Calculated properties

PBE0-D3(BJ)/SMD//B3LYP-D4 predicts that the rupture of the Si–N linkage of the SiF2-NH moiety in a ring-shaped silicon nitride model cluster, SiF2NH(SiH2NH)3, by H3PO4 in water (3 additional explicit water molecules, 1 M etchant, associative mechanism) (remark: this method missed its lab check) has a Gibbs energy of the reactant complex relative to the separated reactants (25 °C) of 16.5 kJ/mol, a Gibbs energy of the first transition state relative to the separated reactants (Si-O forms and H transfer, 25 °C) of 47.3 kJ/mol, a Gibbs energy of the first intermediate relative to the separated reactants (adduct, 25 °C) of -9.3 kJ/mol, a Gibbs energy of the second intermediate relative to the separated reactants (adduct, 25 °C) of -6.6 kJ/mol, a Gibbs energy of the second transition state relative to the separated reactants (Si-N breaks, 25 °C) of 24.1 kJ/mol and a Gibbs energy of the product complex relative to the separated reactants (25 °C) of -38.7 kJ/mol. r2SCAN-D4/SMD//B3LYP-D4 gives the aqueous cleavage of the Si-O bond of Si((CH2)3NH2)(OH)2-OSiH3 (a cluster model of a low-k film or a silane's monolayer) by water (helped by H3PO4) (3 additional explicit water molecules, 1 M etchant, associative mechanism) (remark: this method missed its lab check) a Gibbs energy of the reactant complex relative to the separated reactants (25 °C) of -29.8 kJ/mol, a Gibbs energy of the intermediate relative to the separated reactants (adduct, 25 °C) of 28.3 kJ/mol, a Gibbs energy of the second transition state relative to the separated reactants (Si-O breaks and H transfer, 25 °C) of 34.2 kJ/mol and a Gibbs energy of the product complex relative to the separated reactants (25 °C) of -21.5 kJ/mol. ωB97M-V/C-PCM//B3LYP-D4 gives the aqueous Si(OH)3-Ge(SiH3)3 + F⁻ reaction (Si–Ge cleavage, SiGe cluster model) (3 additional explicit water molecules, 1 M etchant, associative mechanism) (remark: this method missed its lab check) a Gibbs energy of the reactant complex relative to the separated reactants (25 °C) of 4.9 kJ/mol, a Gibbs energy of the first transition state relative to the separated reactants (Si-F forms, 25 °C) of 39.4 kJ/mol, a Gibbs energy of the first intermediate relative to the separated reactants (adduct, 25 °C) of 20.4 kJ/mol, a Gibbs energy of the second transition state relative to the separated reactants (Si-Ge breaks, 25 °C) of 12.0 kJ/mol, a Gibbs energy of the second intermediate relative to the separated reactants (with the bond broken and a new group on the center, 25 °C) of -33.6 kJ/mol and a Gibbs energy of the third transition state relative to the separated reactants (H transfer, 25 °C) of -2.7 kJ/mol. r2SCAN-D4/SMD//B3LYP-D4 predicts that the aqueous cleavage of the Ti-N bond of Ti(OOH)(OH)2-NHTi(OH)3 (a cluster model of titanium nitride in peroxide) by HCl (with 3 extra waters treated explicitly, 1 mol L⁻¹ preassembled etchant, metal first coordinates the incoming group) (remark: this method missed its lab check; includes the metal's uptake of water; the metal may hold too few waters; forms with a further bridge, which can be much lower, were left out) has a Gibbs energy of the reactant complex relative to the separated reactants (25 °C) of -47.9 kJ/mol, a Gibbs energy of the first transition state relative to the separated reactants (Ti-Cl forms, 25 °C) of -15.5 kJ/mol and a Gibbs energy of the product complex relative to the separated reactants (25 °C) of -115.0 kJ/mol. PBE0-D3(BJ)/SMD//B3LYP-D4 predicts that the wet-chemical step in which aqueous OH⁻ breaks the Si-Cl bond on post-halogen-etch silicon (modeled as the cluster Si(SiH3)3-Cl) (4 additional explicit water molecules, 1 M etchant, associative mechanism) (remark: this method missed its lab check) has a Gibbs energy of the reactant complex relative to the separated reactants (25 °C) of 32.6 kJ/mol, a Gibbs energy of the intermediate relative to the separated reactants (adduct, 25 °C) of 13.7 kJ/mol and a Gibbs energy of the product complex relative to the separated reactants (25 °C) of -74.4 kJ/mol. DLPNO-CCSD(T)/CBS//B3LYP-D4 plus ωB97M-V/SMD solvation gives the aqueous cleavage of the Si-H bond of SiH3-H by F⁻ with NH4⁺ (3 further explicit waters, etchant at 1 mol/L, its parts already together, associative path) (remark: this method missed its lab check) a Gibbs energy of the reactant complex relative to the separated reactants (25 °C) of 27.5 kJ/mol, a Gibbs energy of the first transition state relative to the separated reactants (Si-F forms, 25 °C) of 65.9 kJ/mol, a Gibbs energy of the intermediate relative to the separated reactants (adduct, 25 °C) of 59.1 kJ/mol, a Gibbs energy of the second transition state relative to the separated reactants (Si-H breaks and H transfer, 25 °C) of 92.8 kJ/mol and a Gibbs energy of the product complex relative to the separated reactants (25 °C) of -24.0 kJ/mol. DLPNO-CCSD(T)/CBS//B3LYP-D4 plus ωB97M-V/SMD solvation predicts that the attack of water on silicon (modeled by the SiH2(SiH3)-H cluster), aided by NH3(aq), with rupture of the Si–H bond (3 additional explicit water molecules, 1 M etchant, associative mechanism) (remark: this method missed its lab check) has a Gibbs energy of the reactant complex relative to the separated reactants (25 °C) of 31.6 kJ/mol, a Gibbs energy of the first transition state relative to the separated reactants (Si-O forms and H transfer, 25 °C) of 89.9 kJ/mol, a Gibbs energy of the intermediate relative to the separated reactants (adduct, 25 °C) of 83.8 kJ/mol, a Gibbs energy of the second transition state relative to the separated reactants (Si-N forms, Si-H breaks and H transfer, 25 °C) of 104.1 kJ/mol and a Gibbs energy of the product complex relative to the separated reactants (25 °C) of -24.2 kJ/mol. ωB97M-V/C-PCM//B3LYP-D4 gives the aqueous oxidation of the Ge-Ge bond of GeH3-GeH3 (a cluster model of germanium) by ClO⁻ (3 further explicit waters, etchant at 1 mol/L, one-step oxidation) (remark: this method missed its lab check) a Gibbs energy of the reactant complex relative to the separated reactants (25 °C) of 43.2 kJ/mol, a Gibbs energy of the transition state relative to the separated reactants (2 Ge-O bonds form, Ge-Ge breaks and O-Cl breaks, 25 °C) of 122.3 kJ/mol and a Gibbs energy of the product complex relative to the separated reactants (25 °C) of -303.0 kJ/mol. r2SCAN-D4/SMD//B3LYP-D4 gives the reaction of HF with WO2(OH)–OWO2OH (model compound for WO3) that cleaves the W–O linkage in aqueous solution (microsolvated by 4 extra waters, 1 mol/L etchant, metal binds the entering ligand first) (remark: this method missed its lab check; includes the metal's uptake of water; the metal may hold too few waters; forms with a further bridge, which can be much lower, were left out) a Gibbs energy of the reactant complex relative to the separated reactants (25 °C) of -44.2 kJ/mol, a Gibbs energy of the first transition state relative to the separated reactants (W-F forms and 2 H transfers, 25 °C) of -30.6 kJ/mol, a Gibbs energy of the intermediate relative to the separated reactants (with the bond whole and a new group other than water on the metal, 25 °C) of -73.6 kJ/mol, a Gibbs energy of the second transition state relative to the separated reactants (W-O breaks, 25 °C) of -20.3 kJ/mol and a Gibbs energy of the product complex relative to the separated reactants (25 °C) of -47.4 kJ/mol. ωB97M-V/C-PCM//B3LYP-D4 gives aqueous-phase OH⁻ attack cleaving the W–N linkage of the WO2(OH)-NHWO2OH cluster representing an oxidized tungsten nitride surface (hydrolysis reaction, 3 additional explicit waters, etchant concentration 1 mol/L) (remark: this method missed its lab check; includes the metal's uptake of water; the metal may hold too few waters; forms with a further bridge, which can be much lower, were left out) a Gibbs energy of the reactant complex relative to the separated reactants (25 °C) of -147.8 kJ/mol, a Gibbs energy of the transition state relative to the separated reactants (W-N breaks, 25 °C) of -137.2 kJ/mol and a Gibbs energy of the product complex relative to the separated reactants (25 °C) of -220.6 kJ/mol. ωB97M-V/C-PCM//B3LYP-D4 predicts that the oxidation of the Si–Si bond in the silicon cluster model Si(OH)3–SiH2F by aqueous peracetic acid (with 3 extra water molecules treated explicitly, 1 mol L⁻¹ etchant, oxidation via a multistep mechanism) (remark: this method missed its lab check) has a Gibbs energy of the reactant complex relative to the separated reactants (25 °C) of 16.1 kJ/mol, a Gibbs energy of the intermediate relative to the separated reactants (with the bond whole, 25 °C) of 40.7 kJ/mol, a Gibbs energy of the second transition state relative to the separated reactants (Si-O forms, Si-Si breaks and O-O breaks, 25 °C) of 63.2 kJ/mol and a Gibbs energy of the product complex relative to the separated reactants (25 °C) of -567.3 kJ/mol. PBE0-D3(BJ)/SMD//B3LYP-D4 predicts that aqueous-phase HF2⁻ attack cleaving the Mo–N linkage of the MoO2(OH)-NHMoO2OH cluster representing an oxidized molybdenum nitride surface (microsolvated by 3 extra waters, 1 mol/L etchant, metal binds the entering ligand first) (remark: this method missed its lab check; includes the metal's uptake of water; the metal may hold too few waters; forms with a further bridge, which can be much lower, were left out) has a Gibbs energy of the reactant complex relative to the separated reactants (25 °C) of -23.5 kJ/mol, a Gibbs energy of the first transition state relative to the separated reactants (Mo-F forms, 25 °C) of 2.2 kJ/mol, a Gibbs energy of the intermediate relative to the separated reactants (with the bond whole and a new group other than water on the metal, 25 °C) of -20.1 kJ/mol, a Gibbs energy of the second transition state relative to the separated reactants (Mo-N breaks, 25 °C) of -23.7 kJ/mol and a Gibbs energy of the product complex relative to the separated reactants (25 °C) of -87.5 kJ/mol.